DFT results

amorphous SiO2 surface model (OH coverage = 4.1 nm⁻²), band of the symmetric Si-C stretch of CH3 bonded to Si (mixed with the motion of the slab's own bonds; one mode per cell) at the reacting site before the step O-H* + O-SiMe2(NMe2)* → (O)2SiMe2* + HNMe2 (earlier: SiMe2(NMe2)2 binds at O-H and loses NMe2 as HNMe2), computational cell 1.5 nm² in area; DFT-PBEsol (remark: not checked against measurements; one small patch, and a learned potential made the glass; less sure, as it couples to atoms that were held); IIR per cell (E ⊥ surface): 4.0 km/mol
the aqueous cleavage of the B-O bond of B(OH)2-OB(OH)2 (a cluster model of B2O3) by H3PO4, 3 further explicit waters, etchant at 1 mol/L, associative path; ωB97M-V/C-PCM//B3LYP-D4 (remark: this method missed its lab check); G_rel of the reactant complex (RC) at 25 °C, with the infinitely separated reactants set to zero: 19.8 kJ/mol; Gibbs free energy of the first transition state (B-O bond formation) relative to the separated reactants at 25 °C: 40.7 kJ/mol; G_rel of the 1st intermediate (adduct, T = 25 °C, referenced to separated reactants): 40.9 kJ/mol; Gibbs free energy of the second intermediate (adduct) relative to the separated reactants at 25 °C: 42.7 kJ/mol; free energy of the third transition state (B-O bond breaking) with respect to the isolated reactants at 25 °C: 39.0 kJ/mol; G(product complex) − G(separated reactants) at 25 °C: 15.5 kJ/mol
excess Ga atom in non-crystalline Si3N4, ensemble mean over amorphous models, lowest-energy site in each; DFT-r2SCAN (remark: not checked against measurements; a learned potential made the glass; the guest binds to a flaw of the glass in some cells; charge or spin leaves the guest in some cells); E(0/1+) - E_VBM: 2.24 eV
CCH2CH2CCCHCHC on the (111) surface of iridium precovered with 5.8 oxygen atoms per nm², slab area 1.03 × 10⁻¹⁴ cm² per cell; rev-vdW-DF2 (remark: the layer rearranges into a higher form than its reference, and a lower one may exist); adsorbate net charge from Bader charge analysis: -0.57 e; Δφ on adsorption: -1.38 eV; largest harmonic frequency of the adsorbed species: 3096 cm⁻¹
interstitial hydrogen in low-density amorphous InGaZnO4 (5.53 g/cm³), realization no. 7 of the 168-atom cell; r2SCAN + transition-state theory (remark: a learned potential made the glass; the activation energy is too high, to judge by measurements); log10 D (cm²/s) at 100 °C, q = +1: -16.3; log10 D (cm²/s) at 200 °C, q = +1: -13.1; log10 D (cm²/s) at 300 °C, q = +1: -11.1; log10 D (cm²/s) at 400 °C, q = +1: -9.6
one Xe atom on free-standing monolayer h-BN with a four-atom hole (one N and its three neighbours) whose 6 rim atoms are replaced by O, at the saddle point for passage through the sheet; r2SCAN+rVV10 (remark: within the noise); magnitude of the imaginary frequency along the path for a fixed sheet: 65 cm⁻¹
amorphous In-Ga-Zn-O (In:Ga:Zn = 3:1:1), O atom (bonded to 3 In and 1 Zn; 3.45 Å from the defect) at an O vacancy holding one H (charge +1; as H on metal; the missing O was bonded to 2 In and 2 Zn; nearest metals Zn at 2.0 Å, In at 2.1 Å, In at 2.4 Å, Zn at 2.6 Å and Zn at 3.1 Å); DFT-r2SCAN (remark: not checked against measurements; a learned potential made the glass; without the cell's charged background, about 0.2 eV higher per unit of positive charge; with the core hole its sign may differ); initial-state O 1s binding energy relative to the average for oxygen in the defect-free film: 0.18 eV; O 1s binding energy shift in the initial-state approximation, relative to the same atom without the defect: 0.28 eV
gaseous V(NMe2)2, name: bis(dimethylamido)vanadium; ωB97M-V without VV10//ωB97X-D3(BJ) (remark: not checked against measurements); rotationally averaged electronic polarisability in the static limit: 17.1 Å3
yttrium-doped wurtzite Al0.67Sc0.33N (8.33% of cation sites), (0001) film, +2% biaxial strain, one Al28Sc16Y4N48 SQS; DFT-PBEsol (remark: the same calculation in r2SCAN+rVV10 missed its lab check); kt2 (electromechanical coupling): 39.5 %
the reaction Mo(NH2)Cp2* → MoCp2(NH)* + H* on Mo/N-terminated β-Mo2N(001); rev-vdW-DF2 (remark: this method puts whole depositions too far uphill; the program warned about an electronic state); energy of reaction with all species adsorbed separately: -0.11 eV
gas-phase reaction ZrCl4 + H2S → ZrCl3(SH) + HCl; transition-state theory on r2SCAN-D4//PBE0-D3(BJ) (remark: not checked against measurements; the saddle lies below the separated products; the barrier from the reactants' complex may be much higher); log10 of the rate per molecule in s⁻¹ at a co-reactant partial pressure of 100 Pa and 200 °C: -2.4; log10 of the rate per molecule in s⁻¹ at a co-reactant partial pressure of 100 Pa and 300 °C: -1.4; log10 of the rate per molecule in s⁻¹ at a co-reactant partial pressure of 100 Pa and 400 °C: -0.7
the gas-phase reaction GeH3Cl → GeH3 + Cl; a collision-limit estimate on CCSD(T)//PBE0-D3(BJ) (remark: not checked against measurements); upper bound on log10(k∞/s⁻¹) at 200 °C: -26.9; upper bound on log10(k∞/s⁻¹) at 300 °C: -19.3; upper bound on log10(k∞/s⁻¹) at 400 °C: -14.0
an isolated pair of neutral P and Pd atoms, lowest electronic state found, relative to the separate atoms; scalar-relativistic Hartree-Fock (remark: not checked against measurements); interatomic potential at 0.25 Å: 7494.0 eV; interatomic potential at 0.3 Å: 4959.9 eV; interatomic potential at 0.35 Å: 3457.1 eV; interatomic potential at 0.4 Å: 2430.9 eV; interatomic potential at 0.45 Å: 1737.7 eV; interatomic potential at 0.5 Å: 1274.7 eV
amorphous In-Ga-Zn-O (In:Ga:Zn = 1:3:6), O atom (bonded to 2 Ga and 1 Zn; 3.30 Å from the defect) at interstitial H (charge +1; as a hydroxyl; nearest metals Ga at 2.4 Å, Zn at 2.4 Å, Zn at 2.6 Å, Ga at 3.2 Å and Zn at 3.4 Å); HSE06 on r2SCAN geometries (remark: such values missed their lab check; a learned potential made the glass); ¹⁷O QCC (C_Q): 5.58 MHz
amorphous Ta2O5 film surface with an areal OH density of 4.7/nm², reaction O-H* + Ru(chd)(CO)3 → O-Ru(CO)3(chd·H)* (Ru(chd)(CO)3 = tricarbonyl(1,3-cyclohexadiene)ruthenium), 1.27 nm² of surface per supercell; optB88-vdW//r2SCAN+rVV10 (remark: r2SCAN+rVV10 missed its lab check on barriers; one patch of a glass that a learned potential made; the slab has a lower form); activation barrier from the adsorbed state: 1.33 eV; transition-state energy relative to the separated reactants: 0.08 eV
gas-phase abstraction reaction of H atoms with SiH3N(CH3)2 to give SiH2N(CH3)2 and H2; transition-state theory with Eckart tunneling on PW6B95-D3(BJ)//ωB97X-D3(BJ); common logarithm of the high-pressure limiting rate coefficient in cm³ molecule⁻¹ s⁻¹ at 100 °C: -10.9; common logarithm of the high-pressure limiting rate coefficient in cm³ molecule⁻¹ s⁻¹ at 200 °C: -10.8; common logarithm of the high-pressure limiting rate coefficient in cm³ molecule⁻¹ s⁻¹ at 300 °C: -10.7; common logarithm of the high-pressure limiting rate coefficient in cm³ molecule⁻¹ s⁻¹ at 400 °C: -10.6